Calculated properties

- bixbyite In2O3 (Ia-3), interstitial O, charge +2, atom: In with 5 O at 2.06 to 2.20 Å, 4.3 Å from the defect: DFT-r2SCAN ground-state partial charge on indium from Bader analysis 1.89 e, Bader charge difference Δq of In (defective minus pristine crystal) -0.04 e
- monoclinic InGaZnO₄ (No. 10), Sb(Ga) center, +2 charge state, Ga and Zn arranged in ordered rows: DFT-r2SCAN QTAIM charge of a single In atom 3.7 Å away from the defect centre 1.95 e